Within LAK ΔSCF on r2SCAN geometries, an O atom (neighbours Ga at 1.95 Å (which has 5 O), In at 2.05 Å (5 O), In at 2.15 Å (6 O), In at 2.35 Å (4 O); 2.9 Å from the defect) at an O vacancy (charge 0; the missing O was bonded to 3 In and 1 Zn; nearest metals Zn at 1.6 Å, In at 1.9 Å, In at 2.5 Å, In at 2.9 Å and In at 3.1 Å) in a-InGaZnO (In:Ga:Zn = 3:1:2) (remark: not checked against measurements; a learned potential made the glass; it may ionize in a larger cell) is found to have a XPS chemical shift ΔEb of the O 1s level relative to its mean in the defect-free film of -0.01 eV.
Within PBE0-D3(BJ) on r2SCAN+rVV10 geometries, the reaction Si-CH3 + HF → Si-F + CH4 of one molecule with one Si-CH3 bond in organosilicate glass (SiCOH) with one methyl group to three Si (modelled as Si30C10O55H30) (at one 1.83 Å bond picked as typical, with the attacked Si bonded to 3 O and 1 C, and the leaving C to 3 H and 1 Si at angles of 110°, 111° and 112° to the bond) (remark: not checked against measurements; the glass is a bond-switching model) is found to have an energy of the molecular precursor state relative to the gas-phase molecule plus the empty glass of -0.41 eV.
wurtzite GaN with Mg on 25% of the cation sites and Nb on 12.5% of the cation sites (stress-free, one quasi-random Ga30Mg12Nb6N48 cell) was studied in HSE06 (remark: not checked against measurements), where its electromechanical coupling coefficient k_t² equals 4.6 %.
ruthenium metal [P63/mmc, no. 194] (in uniaxial strain normal to (0001), lateral lattice held) was studied in r2SCAN, where its volume change at 1.2% tensile strain equals 1.2 %, its volume change at 3% tensile strain equals 3.0 % and its volume change at 6% tensile strain equals 6.0 %.
An O atom (bonded to 1 In and 3 Zn at 1.94 to 2.20 Å) in a-InGaZnO (In:Ga:Zn = 4:2:3) (defect-free, quenched sample 1) was studied in LAK on r2SCAN geometries (remark: such values missed their lab check; a learned potential made the glass), where its ¹⁷O quadrupole coupling constant (C_Q) equals -2.25 MHz.
interstitial H in amorphous In-Ga-Zn oxide (In:Ga:Zn = 2:3:1) was studied in HSE06 (remark: a learned potential made the glass; not checked against measurements; leaves out levels buried in the valence band; some of its traps are shallow in r2SCAN, and may ionise in a larger cell), where its standard deviation over sites of the filled Kohn-Sham defect level (charge -1, as a hydroxyl beside two trapped electrons) equals 0.56 eV.
the third transition state in the aqueous cleavage of the Ti-N bond of Ti(NH2)3-NHTi(NH2)3 (a cluster model of a nitrogen-rich nitride of Ti) by H2O2 (keeping its O-O bond) (3 further explicit waters, etchant at 1 mol/L, a path on which the metal first binds the new group; at this point: Ti-N breaks) was studied in ωB97M-V/SMD//B3LYP-D4, where its Wiberg bond order between the central Ti and the leaving N equals 0.15, its net atomic charge of the titanium centre from intrinsic atomic orbitals equals 1.32 e and its partial charge on the leaving nitrogen from intrinsic atomic orbital analysis equals -0.93 e.
An O atom (bonded to 2 Ga and 2 Zn; 3.83 Å from the defect) at an O vacancy (charge +2; the missing O was bonded to 2 In, 1 Ga and 1 Zn; nearest metals In at 2.1 Å, Ga at 2.2 Å, Zn at 2.5 Å, Zn at 3.6 Å and In at 3.6 Å) in amorphous In-Ga-Zn oxide (In:Ga:Zn = 1:3:2) was studied in LAK on r2SCAN geometries (remark: such values missed their lab check; a learned potential made the glass), where its ¹⁷O quadrupole coupling constant (C_Q) equals -3.01 MHz.
Within HSE06 on r2SCAN geometries, a Zn atom (bonded to 4 O at 1.94 to 2.16 Å) in low-density a-InGaZnO4 model with ρ = 5.53 g·cm⁻³ (defect-free, quenched sample 4) (remark: such values missed their lab check; a learned potential made the glass) is found to have a nuclear quadrupole coupling constant C_Q of ⁶⁷Zn of -23.2 MHz.
Within B3LYP-D4/C-PCM, the second transition state in the aqueous cleavage of the Si-Cl bond of SiCl3-Cl by HF (3 further explicit waters, etchant at 1 mol/L, associative path; at this point: Si-Cl breaks) is found to have a Si-Cl bond distance (bond to the leaving group) of 2.725 Å and a magnitude of the imaginary vibrational frequency of 132 1/cm.
Within one-shot HSE06 on r2SCAN+rVV10 orbitals and geometries, a freestanding ZrO2 membrane with (011) faces and 8 cation layers, derived from the monoclinic P21/c polymorph (with 3 × (O added as a peroxide) on each face per 38 Å² cell) (remark: this method missed its lab check; the k-mesh can miss a band edge) is found to have a depth of the bulk valence band maximum below the average of the two surface vacuum levels of 8.39 eV.
An ordered monolayer of the thiol C4H10S (R-SH → RS* + H*, R = butyl, H* on a surface anion) on bare monoclinic WO3(001) was studied in optB88-vdW on rev-vdW-DF2 geometries (remark: this kind of calculation missed its lab check; at one density or more, protons moved, so the layer isn't quite the equation's product), where its coverage Γ with the lowest energy per adsorbed molecule (1.84 or 3.69) equals 3.69 molecules/nm².
the chromium–silver neutral-atom pair in isolation (lowest electronic state found, relative to the separate atoms) was studied in scalar-relativistic MP2 (remark: not checked against measurements), where its interatomic potential at 1.3 Å equals 34.84 eV, its interatomic potential at 1.4 Å equals 22.90 eV, its interatomic potential at 1.5 Å equals 14.98 eV, its interatomic potential at 1.6 Å equals 9.855 eV, its interatomic potential at 2 Å equals 0.520 eV and its interatomic potential at 2.2 Å equals -0.748 eV.
oxygen vacancy in amorphous Ga2O3 (180-atom sample no. 8, Fermi level at the conduction band minimum, against ½O2) was studied in r2SCAN (remark: a learned potential made the glass; not checked against measurements), where its sum of the lowest formation energy and the long-range migration barrier, charge +2 equals 5.18 eV.
A Si atom (bonded to 4 Si at 2.34 to 2.58 Å; 0.7 Å from the defect's centre; 4.5 Å into the Si from the interface) at a Si vacancy (charge -1; spin moment 1 μB; 5.1 Å into the Si from the interface) in a stack of Si4O5N2/Si(001) was studied in PBEsol ΔSCF on HSE06 geometries (remark: atoms' shifts narrowly missed their lab check; one small model of the interface; atoms move off their sites; the defect has rebonded away from its first site; the frozen core made Si's shifts 12% too large in test molecules), where its Si 2p initial-state shift with respect to the average binding energy in the interior of the silicon without the defect equals -0.03 eV.
Within harmonic transition-state theory on RPBE//rev-vdW-DF2, the reaction Ir(C2H4)(Cp)* → Ir(Cp)* + C2H4* on Ir(211) is found to have a log10 of the rate constant of the forward reaction in s⁻¹ at 200 °C of 11.0, a log10 of the rate constant of the forward reaction in s⁻¹ at 300 °C of 11.5, a log10 of the rate constant of the forward reaction in s⁻¹ at 400 °C of 11.8 and a log10 kb (s⁻¹ per site, unit coverages) at 300 °C of 0.4.
gaseous SeH(tBu) (name: (tert-butyl)hydridoselenium) was studied in CCSD(T)//ωB97X-D3(BJ) (remark: not checked against measurements; the ion is at best metastable), where its electron affinity (adiabatic, anion in loosely held pieces) equals -0.18 eV and its vertical detachment energy of the anion (weakly bound fragments) equals 2.35 eV.
Within rev-vdW-DF2, Mo(cyclo[CCHCHCHCHCH])(C6H6) adsorbed on Mo/N-terminated β-Mo2N(001) is found to have a nearest-neighbor distance from adsorbate Mo to surface Mo of 2.42 Å, a shortest C–Mo bond length between adsorbate and surface of 2.22 Å, a maximum Mo-C bond length within the adsorbate of 2.46 Å and a d_max(C-C) within the adsorbate of 1.51 Å.
Within rev-vdW-DF2, one Mn atom on free-standing pristine monolayer 1H-TaS2 (where it lands) is found to have a Bader charge of Mn of 0.88 e, a nearest-neighbor Mn–S distance of 2.19 Å and a nearest-neighbor Mn–Ta distance of 2.96 Å.
Se-site O in 2H-tungsten diselenide (2H polytype, at the measured lattice, charge 0, C3v symmetry, atom: the defect's O, with 3 W as neighbours) was studied in r2SCAN, where its on-site force constant along the stiffest axis (all other atoms fixed) equals 15.4 eV/Å², its middle eigenvalue of the on-site force-constant matrix with all other atoms held fixed equals 13.4 eV/Å² and its self-force constant along the softest principal axis with the rest of the lattice frozen equals 13.3 eV/Å².
Within ωB97M-V//ωB97X-D3(BJ), gaseous Ta(iPr)F4 (name: tetrafluoro(isopropyl)tantalum) (remark: not checked against measurements) is found to have an IP_vert of 10.47 eV, an IE_ad of 8.99 eV, an electron affinity (vertical) of 0.38 eV, an adiabatic electron affinity of 0.98 eV and a VDE (anion) of 1.93 eV.
Within r2SCAN+rVV10//rev-vdW-DF2, the reaction chd* → cyclo[CH2CHCHCHCHCH]* + H* on Ru/Si-terminated CsCl-type RuSi(110) (chd: 1,3-cyclohexadiene) (remark: the same calculation in rev-vdW-DF2 missed its lab check) is found to have a transition-state energy relative to the adsorbed reactant of 0.97 eV and an ETS relative to the gas-phase reactant of -0.70 eV.
Within PBE0-D3(BJ), the gas-phase reaction InMe2(StBu) → InMe2(SH) + Me2C=CH2 (remark: not checked against measurements) is found to have an enthalpy of activation at 298 K (one step) of 228.3 kJ/mol and an activation entropy ΔS‡ at T = 298 K and p = 1 bar for a single step of 36 J/(mol K).
A W atom (bonded to 3 O at 2.05 to 2.38 Å and 8 W at 2.63 to 3.29 Å; in the electrode's outer plane) in a stack of amorphous Al2O3 between W(110) electrodes with 6.2 more O per nm² was studied in PBEsol ΔSCF on r2SCAN geometries (remark: atoms' shifts narrowly missed their lab check; one small model of the interface; the stack has a lower, rebuilt form), where its W 4f7/2 core-level binding energy referenced to EF and calibrated against one experimental peak equals 31.69 eV, its EB(W 4f) − mean EB(W 4f, electrode interior) equals 0.53 eV, its initial-state W 4f binding-energy shift with respect to the average line position in the electrode interior equals 0.67 eV and its W 4f ΔBE (screening contribution, vs. electrode-interior average) equals -0.14 eV.
Y3Cu4Si4 [Immm, no. 71] (r2SCAN structure, axes a < b < c) was studied in r2SCAN + Boltzmann transport with a constant mean free path (remark: this method missed its lab check; so anisotropic that a polycrystal's value can lie far from the mean), where its apparent carrier conc. n_Hall at 295 K (from magnitude of avg. RH) equals 0.774 ×10²² cm⁻³ and its Hall mobility μH at 295 K per nanometer of mean free path equals 2.68 cm²/(V s).
An O atom (bonded to 2 In and 1 Ga; 2.91 Å from the defect) at an O vacancy holding two H (charge +2; as one H on metal and a hydroxyl; the missing O was bonded to 3 In and 1 Ga; nearest metals In at 2.1 Å, Ga at 2.1 Å, In at 2.4 Å, In at 2.6 Å and In at 3.3 Å) in amorphous In-Ga oxide (In:Ga = 2:1) was studied in r2SCAN (remark: not checked against measurements; a learned potential made the glass; without the cell's charged background, about 0.2 eV higher per unit of positive charge; with the core hole its sign may differ), where its O 1s binding energy shift in the initial-state approximation, relative to the O mean in the pristine film equals -0.06 eV and its initial-state O 1s core-level binding energy shift relative to the same atom in the defect-free structure equals 0.02 eV.
Al-site As in w-aluminum nitride (charge -2, As relaxed off the site) was studied in HSE06 (remark: from a small supercell, whose images affect the defect strongly), where its minimum principal value of the onsite force-constant tensor Φii of the arsenic atom equals 13.9 eV/Å², its on-site IFC of As (intermediate axis) equals 13.9 eV/Å² and its on-site force constant of As along the stiffest direction equals 15.1 eV/Å².
Within PBEsol (partly with r2SCAN force constants) + T-matrix and Boltzmann transport, Ga-site Zr in zinc blende gallium(III) arsenide (charge +1, no free-carrier scattering, 1e20 defects/cm³) (remark: the same calculation in r2SCAN missed its lab check on dopants that give free carriers; the defect's scattering is probably a little low; from a small supercell, whose images affect the defect strongly) is found to have a lattice thermal conductivity at 300 K with a boundary scattering length of 20 nm of 4.63 W/(m K), a lattice thermal conductivity at 300 K with a boundary scattering length of 100 nm of 8.39 W/(m K) and a lattice thermal conductivity at 300 K with a boundary scattering length of 1000 nm of 13.5 W/(m K).
Within r2SCAN ΔSCF, Si-site Mg adjacent to Si-site Al in alpha-quartz silicon dioxide (charge -1, atom: Mg with 4 O at 1.80 to 2.02 Å, part of the defect) (remark: such values missed their lab check, which had only other elements; the frozen core may make Mg's shifts 10 to 20% too large) is found to have a Mg 2p core-level binding energy shift relative to substitutional Mg on the Si site in charge state -2 of 2.94 eV, an initial-state contribution to the Mg 2p core-level shift relative to substitutional Mg on the Si site in charge state -2 of 2.85 eV and a Mg 2p XPS shift due to final-state effects (referenced to magnesium substituting for silicon in the -2 charge state) of 0.09 eV.
Within HSE06 (partly with r2SCAN force constants) + T-matrix and Boltzmann transport, Ga-site Si in cubic gallium antimonide (charge +1, no free-carrier scattering, 1e20 defects/cm³) (remark: the same calculation in r2SCAN missed its lab check on dopants that give free carriers) is found to have a κL (300 K, defect mass perturbation only) of 37.3 W/(m K).
CH3I(ads) on RuAl(100) with Al termination was studied in optB88-vdW//rev-vdW-DF2 (remark: the same calculation in rev-vdW-DF2 missed its lab check), where its energy of adsorption (negative = exothermic) equals -0.53 eV and its ΔE_form with CH4, HI and H2 gases as the energy reference equals 0.10 eV.
Ca on Sn's site in rutile SnO2 [P42/mnm] (charge -2) was studied in r2SCAN, where its d(Ca–O) for the 2 closest O atoms equals 2.20 Å, its Ca–O bond-stretching force constant (2 nearest O neighbours) equals 6.0 eV/Å², its interatomic distance r(Ca–O) to the 3rd through 6th closest O atoms equals 2.25 Å and its k_stretch(Ca–O) for the 3rd–6th nearest O equals 4.6 eV/Å².